Calculated properties

crystal	case	theory	remark	ΔE‡ relative to the separated reactants [eV]
a-SiO₂ with an OH site density of 4.1 sites/nm²	reaction O-H* + SiCl4 → O-SiCl3* + HCl, 1.45 nm² periodic slab model	HSE06-D3(BJ)//r²SCAN+rVV10	r2SCAN+rVV10 missed its lab check on barriers; one patch of a glass that a learned potential made; the slab has a lower form	0.51